r²SCAN+U gives Tl2NpI2Cl4 (I4/mmm) a Bader volume averaged over Tl sites of 35.8 Å³, a Bader volume averaged over Np sites of 18.9 Å³, a Bader volume averaged over I sites of 45.9 Å³ and a Bader volume averaged over Cl sites of 33.4 Å³.
DFT (r2SCAN) gives La3CuAg2 (P4/mmm) a Bader volume averaged over La sites of 24.7 Å³, a Bader volume averaged over Cu sites of 25.3 Å³ and a Bader volume averaged over Ag sites of 30.0 Å³.
r²SCAN+rVV10 predicts that C8H6O4 (P21/c) has a Bader volume averaged over C sites of 8.6 Å³, a Bader volume averaged over H sites of 6.0 Å³ and a Bader volume averaged over O sites of 14.0 Å³.
r²SCAN+rVV10 gives triclinic C₈H₁₂Cl₄N₄S₂Zn (P-1) a Bader volume averaged over Zn sites of 12.5 Å³, a Bader volume averaged over C sites of 8.8 Å³, a Bader volume averaged over N sites of 15.4 Å³, a Bader volume averaged over H sites of 4.8 Å³, a Bader volume averaged over S sites of 23.2 Å³ and a Bader volume averaged over Cl sites of 33.5 Å³.
DFT (r2SCAN) predicts that Hf3PdPt12 (P4/mmm) has a Bader volume averaged over Hf sites of 11.2 Å³, a Bader volume averaged over Pd sites of 14.3 Å³ and a Bader volume averaged over Pt sites of 17.2 Å³.
DFT (r2SCAN) gives orthorhombic intermetallic Zr₂Ni₂Sn (Cmmm) a Bader volume averaged over Zr sites of 14.8 Å³, a Bader volume averaged over Ni sites of 15.8 Å³ and a Bader volume averaged over Sn sites of 26.5 Å³.
DFT (r2SCAN) gives orthorhombic intermetallic Ni₃Zn₂ (Fdd2) a Bader volume averaged over Ni sites of 11.7 Å³ and a Bader volume averaged over Zn sites of 11.1 Å³.
DFT (r2SCAN) predicts that Y8CN3S4 (R-3m) has a Bader volume averaged over Y sites of 14.2 Å³, a Bader volume averaged over C sites of 20.0 Å³, a Bader volume averaged over N sites of 17.6 Å³ and a Bader volume averaged over S sites of 25.4 Å³.